First-principles data

Within DFT-PBE, AlBAs2 [P3m1, No. 156] is found to have a mean atomic volume of 18.6 Å³/atom.

TiCoAl2 [P4/mmm, No. 123] was studied in MACE-MPA-0 (machine-learned potential) (remark: without LO-TO splitting), where its maximum zone-center phonon frequency (no LO-TO splitting) equals 331 cm^-1.